DFT results

At the rVV10 level, GeSSe3Sn in #156 (remark: doubtful: differences from other cells or methods may come from unequal k-meshes, smearings or other settings) shows a lowest ω_opt(Γ) (< 0 if imaginary) of 25.52 cm^-1.
At the HSE06+D3(BJ) level, SnMoS4 in Pm shows a formation energy from the elements of -0.45 eV/atom.
According to r2SCAN+rVV10, SnS (tin monosulfide) in #36 (biaxial ε_∥ = -1.5%, (001) plane) has a lattice constant a of 3.921 angstrom, a length of lattice vector b of 11.30 angstrom, a c-axis length of 4.407 angstrom, a crystallographic density D_x of 5.128 g/cm3, an average distance from each atom to its closest neighbor of 2.607 angstrom and a shortest S nearest-neighbour distance of 2.607 angstrom. Experiment gives unstrained SnS (orthorhombic, Pnma) a density of 5.22 g/cm³ (298 K).
At the HSE06 level, LaS2 in Pma2 shows a calculated E_g of 1.13 eV.
According to PET-OMAD-S (machine-learned potential), CsCl-type CsBr in Pm-3m has a K_0 of 15 GPa. In the lab, it shows a bulk modulus of 15.9 GPa (CsCl structure, 298 K, adiabatic).
At the r2SCAN level, CsH2LiPd in #107 shows a formation energy from the elements of -0.23 eV/atom.
At the HSE06 level, BaGa3Mg in #119 shows a cell volume per atom of 23.9 Å3/atom.
At the r2SCAN level, Pb2Rh in #225 shows a lowest ω_opt(Γ) (< 0 if imaginary) of 98.52 cm^-1.